Calculated properties

[r2SCAN+rVV10] Q³ α-cristobalite SiO2(101) surface (4.9 SiOH nm⁻²), band of the rock of CH3 bonded to N (mixed with the antisymmetric deformation of CH3 bonded to N; the highest in wavenumber of 3 such; 3 modes per cell) at the reacting site after the step Zn-O-H* + Hf(NMe2)4 → Zn-O-Hf(NMe2)3* + HNMe2 (earlier: ZnMe2 binds at O-H and loses Me as CH4, then H2O replaces the grafted group's Me with OH, releasing CH4), supercell cross-section 1.6 nm² (remark: the product may have lower forms): weight of the assigned motion in the band = 68 %